Simulation summary

At the HSE12s level, the Cl_P defect in iron cobalt palladium phosphide FeCoPd2P2 (P-4m2) (1 in every 8 substituted) shows an electronic density of states near the Fermi level (within about 0.4 eV) of 0.279 states/eV per atom.
According to HSE, the Fe_Si defect in zinc metasilicate (Ibam) (1 in every 8 substituted) has a calculated largest energy gap near the Fermi level of 2.056 eV, a calculated HOMO-LUMO gap of 1.958 eV, a total spin moment per cell of 4 μ_B and a largest atomic spin magnetic moment of 3.310 μ_B.
According to r²SCAN, the (10-10) surface plane of manganese rhodium antimonide Mn2Rh3Sb (P-3m1) (11.3 Å thick film) has a total magnetic moment per atom of 1.54 μB/atom.
At the GGA-PBEsol level, the Pb4SnS2Se3(11-20) surface (R-3m) (6.4 Å thick film) shows a surface energy γ of 0.55 J m-2.